Calculated properties

rutile TiO2, Tc incorporated on the Ti sublattice, charge -1, spin 1, about D2h symmetry, nucleus: Ti with 6 O at 1.93 to 1.99 Å, 3.58 Å from the atom with the most spin, mean of 4 alike
functional: DFT-HSE06
remark: hardly checked against measurements for such a metal; the orbital term is left out, and may be large
⁴⁷Ti anisotropic hyperfine coupling b (A∥ = a + 2b): -0.26 MHz

wurtzite AlN (space group P63mc), S on N's site next to Ti on Al's site, charge 0, spin 1, about C3v symmetry, nucleus: Ti with 4 N at 2.04 to 2.42 Å and 1 S at 2.35 Å, part of the defect and with the most spin
functional: DFT-HSE06
remark: transition-metal guests' couplings missed their lab check; the orbital term is left out, and may be large
⁴⁷Ti anisotropic hyperfine coupling b (A∥ = a + 2b): -6.14 MHz

zircon-type HfSiO4, Ti incorporated on the Hf sublattice, charge -1, spin 1/2, about D2d symmetry, nucleus: Ti with 8 O at 2.12 to 2.27 Å, part of the defect and with the most spin
functional: r²SCAN on HSE06 geometries
remark: transition-metal guests' couplings missed their lab check; the orbital term is left out, and may be large; in a test radical the isotropic part was over 25% off the all-electron value
⁴⁷Ti anisotropic hyperfine coupling b (A∥ = a + 2b): 17.6 MHz